tetragonal Sc5Ni2Si (I4/mcm, No. 140) by r2SCAN => reflectance at a wavelength of 450 nm 47 %, reflectance at a wavelength of 550 nm 51 %, reflectance at a wavelength of 633 nm 56 %, reflectance at a wavelength of 650 nm 57 %
monoclinic IrAgZn4 (C2/m, No. 12) by r2SCAN => reflectance at a wavelength of 450 nm 51 %, reflectance at a wavelength of 550 nm 50 %, reflectance at a wavelength of 633 nm 61 %, reflectance at a wavelength of 650 nm 62 %
monoclinic ZnGa4Bi (C2/m, No. 12) by r2SCAN => reflectance at a wavelength of 450 nm 72 %, reflectance at a wavelength of 550 nm 70 %, reflectance at a wavelength of 633 nm 69 %, reflectance at a wavelength of 650 nm 68 %
HfZrNiSi2 (C2/m) by r2SCAN => reflectance at a wavelength of 450 nm 44 %, reflectance at a wavelength of 550 nm 49 %, reflectance at a wavelength of 633 nm 51 %, reflectance at a wavelength of 650 nm 50 %
hexagonal Mg2PdGa (P6_3/mmc, No. 194) by r2SCAN => reflectance at a wavelength of 450 nm 47 %, reflectance at a wavelength of 550 nm 63 %, reflectance at a wavelength of 633 nm 63 %, reflectance at a wavelength of 650 nm 62 %
ScPd5Si (P4/mmm) by r2SCAN => reflectance at a wavelength of 450 nm 59 %, reflectance at a wavelength of 550 nm 61 %, reflectance at a wavelength of 633 nm 57 %, reflectance at a wavelength of 650 nm 56 %
orthorhombic Rh2InSi (Pmmn, No. 59) by r2SCAN => reflectance at a wavelength of 450 nm 44 %, reflectance at a wavelength of 550 nm 50 %, reflectance at a wavelength of 633 nm 51 %, reflectance at a wavelength of 650 nm 51 %
orthorhombic CuTe2 (Pnnm, No. 58) by r2SCAN+rVV10 => reflectance at a wavelength of 450 nm 42 %, reflectance at a wavelength of 550 nm 53 %, reflectance at a wavelength of 633 nm 58 %, reflectance at a wavelength of 650 nm 58 %